{"formula": "Hf3TiN2", "sg": "#38", "xc": "PET-OMat-S (machine-learned potential)", "lowest zone-centre optic mode frequency (negative when imaginary) [cm-1]": 56.06}
{"formula": "wulfenite (PbMoO4)", "sg": "#88", "case": "(0 0 1)-oriented surface, 9.2 Å thick", "xc": "PBE", "E_vac − E_VBM [eV]": 7.15}
{"formula": "Ta3WN4", "sg": "#187", "case": "vanadium dopant on a tantalum site (site 2 of 2), 1 of 12 replaced", "xc": "r2SCAN", "electronic density of states near the Fermi level (within about 0.4 eV) [states/eV per atom]": 0.262}
{"formula": "LiH", "sg": "Fm-3m", "case": "(001) surface, 4.0 Å film", "xc": "r2SCAN", "slab thickness d between the centres of the outermost atoms [Å]": 2.005}
{"formula": "MgCdZnO3", "sg": "#156", "case": "aluminum dopant on a zinc site (Al(Zn)), 1 of 4 replaced", "xc": "PBE", "remark": "doubtful", "energy of substitution [eV]": -2.62}
{"formula": "B1 NaH", "xc": "rev-vdW-DF2", "calculated band gap [eV]": 3.51}
{"formula": "RuIrO4", "sg": "#65", "case": "neutral ruthenium on the iridium site (Ru(Ir)), biaxial ε_∥ = -1.5% on (100) ≡ {110}_tet, 24 atoms/cell, μ_i from the pure elements", "xc": "SevenNet-l3i5 (machine-learned potential)", "formation energy E_f [eV]": -0.60}
{"formula": "Hf6CN5", "sg": "C2/m", "case": "(100) surface, 6.8 Å film", "xc": "r2SCAN", "electronic density of states near the Fermi level (within about 0.2 eV) [states/eV per atom]": 0.257}
{"formula": "NaAlO2", "sg": "#92", "xc": "r2SCAN", "average electron effective mass [m₀]": 0.44}
{"formula": "NiAs-type VP", "sg": "P63/mmc", "xc": "PBE", "remark": "doubtful", "mean magnitude of the group velocity on the Fermi surface [10⁵ m/s]": 2.473}
{"formula": "LaRhGe3(1 0 0)", "sg": "#107", "case": "4.4 Å thick", "xc": "r2SCAN", "surface energy per unit area [J/m2]": 1.07}
{"formula": "GeSb2Se2Te2", "case": "ultrathin sheet", "xc": "rVV10", "remark": "doubtful", "E_vac − E_VBM [eV]": 5.92}
{"formula": "InGaS2", "sg": "#160", "case": "ultrathin sheet, 1 ML", "xc": "revPBE+D3(BJ)", "remark": "doubtful", "EA [eV]": 4.29}
{"formula": "Hf4Zr3TiS16", "sg": "P-3m1", "xc": "PBE+D3(BJ)", "bulk elastic modulus [GPa]": 40}
{"formula": "TiRuGe", "case": "(001) film, about 12 Å thick (on the ordered crystal's own axes), with W for the outermost Ti", "xc": "rSCAN", "electronic density of states near the Fermi level (within about 0.2 eV) [states/eV per atom]": 0.745}
{"formula": "Pb6S5Se(1 0 0)", "sg": "#12", "case": "6.3 Å thick", "xc": "PBE", "remark": "doubtful: it includes the strain energy of another functional's geometry", "surface energy per unit area [J/m2]": 0.58}
{"formula": "PdZnAl4(11-20)", "sg": "#166", "case": "8.3 Å thick", "xc": "PBEsol", "calculated band gap [eV]": 0.00}
{"formula": "HfZrO4(1 0 0)", "sg": "#59", "case": "7.1 Å thick", "xc": "PBE", "remark": "doubtful: it includes the strain energy of another functional's geometry", "surface energy per unit area [J/m2]": 1.06}
{"formula": "Sc7AlN8", "sg": "#65", "case": "hafnium dopant on a scandium site (Hf(Sc)) (site 3 of 3), 1 of 14 replaced", "xc": "r2SCAN", "calculated largest E_g near the Fermi energy [eV]": 0.397, "calculated E_LUMO − E_HOMO [eV]": 0.000}
{"formula": "WMoN2", "sg": "P3m1", "case": "Nb substituting for W (site 2 of 2), 1 in 8", "xc": "PBEsol", "lattice parameter along the a axis [Å]": 5.684, "lattice parameter c [Å]": 5.679, "⟨d⟩ from the doped site to its 6 NNs [Å]": 2.189, "volumetric strain based on volume per atom [%]": 0.301}
{"formula": "ScCrFeCoO6", "sg": "R3", "xc": "r2SCAN", "maximum local spin moment [μB]": 3.874, "formation energy referenced to the R3 phases of Cr2FeCoO6 and Sc2FeCoO6 [meV/atom]": -31.38}
{"formula": "Sn3SiGe4", "sg": "#215", "xc": "PET-MAD-S 1.6 (machine-learned potential)", "bulk elastic modulus [GPa]": 55}
{"formula": "Na6ZnSe2S2", "sg": "#36", "xc": "LDA", "remark": "doubtful: it includes the strain energy of another functional's geometry", "formation energy referenced to the P63mc phases of Na6ZnSe4 and Na6ZnS4 [meV/atom]": 1.310}
{"formula": "zinc-blende ZnSe(1 1 0)", "sg": "#216", "case": "6.0 Å thick", "xc": "PBEsol+D3(BJ)", "surface energy per unit area [J/m2]": 0.76, "experiment": "surface energy = 0.6 J/m² ((110) face, fracture energy, fracture experiments)"}